DFT results

Compound; Case; Method; Remark; Result
the reaction Rh(Me-amd)(CO)2* → Rh(Me-amd)(CO)* + CO* on Rh(111) precovered with 5.7 NH per nm²; 1.57 nm² cell, Me-amd: N,N'-dimethylacetamidinate; harmonic transition-state theory on RPBE//rev-vdW-DF2; may be too fast, as any rise to the separated fragments isn't counted; "log10 of the rate constant of the forward reaction in s⁻¹ at 200 °C 9.8; log10 of the rate constant of the forward reaction in s⁻¹ at 300 °C 10.4; log10 of the rate constant of the forward reaction in s⁻¹ at 400 °C 10.7; log₁₀ of the reaction probability per gas-surface collision at 300 °C, without blocking by the layer -7.3"
the reaction Ir(acac)3* → Ir(CH3C(O)CC(CH3)O)(acac)2* + H* on Ir(111) precovered with 3.7 CH3 per nm²; 1.61 nm² cell, acac: acetylacetonate; harmonic transition-state theory on optB88-vdW//rev-vdW-DF2; "the same calculation in rev-vdW-DF2 missed its lab check on clean surfaces' barriers; may be too fast, as any rise to the separated fragments isn't counted"; "log10 of the rate constant of the forward reaction in s⁻¹ at 200 °C 9.3; log10 of the rate constant of the forward reaction in s⁻¹ at 300 °C 10.0; log10 of the rate constant of the forward reaction in s⁻¹ at 400 °C 10.6"
reaction Ru(chd)(CO)3* → Ru(cyclo[CH2CHCHCHCHCH])(CO)3* + H* on Ru(10-15) precovered with 5.9 O per nm²; 1.69 nm² cell, chd: 1,3-cyclohexadiene; harmonic transition-state theory on rev-vdW-DF2; "this method missed its lab check on clean surfaces' barriers; a ligand is bound by another atom than usual; the layer rearranges into a higher form than its reference, and a lower one may exist; an adsorbed state may be short-lived; the search may have missed a lower arrangement of the layer; may be too fast, as any rise to the separated fragments isn't counted"; "log10 of the rate constant of the forward reaction in s⁻¹ at 200 °C 2.3; log10 of the rate constant of the forward reaction in s⁻¹ at 300 °C 4.3; log10 of the rate constant of the forward reaction in s⁻¹ at 400 °C 5.6"
the reaction Ni(tmeda)Cl2* + Al(C2H5)3* → Ni(tmeda)Cl* + Al(C2H5)3Cl* on Al-terminated NiAl(100); tmeda: tetramethylethylenediamine; harmonic transition-state theory on rev-vdW-DF2; "this method missed its lab check on barriers; the barrier may be far too high, as the path may not begin at the reactant's lowest pose"; "common logarithm of the rate constant of the forward reaction in s⁻¹ per site, at 200 °C and unit coverages 5.2; common logarithm of the rate constant of the forward reaction in s⁻¹ per site, at 300 °C and unit coverages 6.6; common logarithm of the rate constant of the forward reaction in s⁻¹ per site, at 400 °C and unit coverages 7.5; log10 of the backward rate constant in site⁻¹ s⁻¹ at 300 °C and unit coverages 4.8"